First-principles data

Formula, Symmetry, Theory, Result
Mg2Ge3O8, C2/m, r2SCAN, magnetic moment 0.0 μ_B/atom
ZrCu2Sr2S5, "C2/m, monoclinic", r2SCAN+rVV10, rigidity modulus 37 GPa; modulus of elasticity in tension 93 GPa
GeMoO4, "Cmmm, orthorhombic", HSE06, enthalpy of formation -1.8 eV per atom
HfScN, "P-6m2, hexagonal", r2SCAN, intermediate-to-maximum principal plasma frequency ratio 1; planar-surface αs 48 %; light transmittance τv of a layer of thickness 10 nm under daylight illumination 33 %; localized surface plasmon resonance quality factor −ε1/ε2 at 633 nm 0.04; spectral reflectance at 633 nm 52 %; reflectivity difference ΔR between polarisations at λ = 633 nm 22 points
ThSiO4, "P2_1/c, monoclinic", DD-RSH-CAM with spin-orbit coupling, calculated band gap Eg 8.7 eV
Ca2NdTaO6, Pc, Boltzmann equation in r2SCAN, "relative coherence contribution to the lattice thermal conductivity at 300 K (BTE, r2SCAN) 31.54 %; lattice thermal conductivity anisotropy ratio κ_max/κ_min at 300 K (BTE, r2SCAN) 1.10; lattice thermal conductivity along the least conductive direction at 300 K (BTE, r2SCAN) 1.71 W/m·K; average frequency-normalised phonon linewidth at 300 K (Boltzmann transport, r2SCAN) 4.52 %; directionally averaged lattice contribution to the thermal conductivity at 300 K (DFT, r2SCAN) 1.79 W/m·K"
Mg2Al4Ge5O18, Cccm, r2SCAN, magnetic moment 0.0 μ_B/atom
NiAs2O6, "P-31m, trigonal", r2SCAN+U, rigidity modulus 96 GPa; modulus of elasticity in tension 244 GPa